Calculated properties

Compound & Space group & Functional & Remark & Minimum optical phonon frequency ω_min at the Γ point (imaginary modes negative) [cm^-1] \\
\hline
Al1 Co3 Mo1 Nb3 & P-6m2 & PET-OMat-S (machine-learned potential) & - & 11.35 \\
Hg2 Mg1 O3 & Cmc21 & SevenNet-l3i5 (machine-learned potential) & - & 39.37 \\
hafnium germanate & I41/amd & GGA-PBEsol & - & 104.9 \\
Ag12 Al5 Zn1 & P-62m & MACE-MPA-0 (machine-learned potential) & - & 61.88 \\
RbPbBi & P63mc & PET-MAD-S 1.6+D3(BJ) (machine-learned potential) & - & 29.30 \\
Ba1 Mn1 P2 V1 & I-4m2 & r²SCAN & doubtful: the cells may be in different spin or electronic states, so their differences needn't come from the stated change & 81.78 \\
Mg2 Ni1 & Fm-3m & r²SCAN & - & 211.2 \\
Ag1 Ba1 Ga3 & I4mm & PET-OMat-S (machine-learned potential) & - & 58.97 \\
Cd3 Ga1 Zr2 & Fmmm & MACE-MPA-0 (machine-learned potential) & - & -28.92 \\
Ge1 Hf1 Nb1 Ti1 & P4mm & GGA-PBEsol & - & 138.1 \\
Al1 Au2 Cu5 & I4/mmm & MACE-MPA-0 (machine-learned potential) & - & 60.35 \\
Pb1 Ta1 Y1 & P4/nmm & HISS & - & 64.60 \\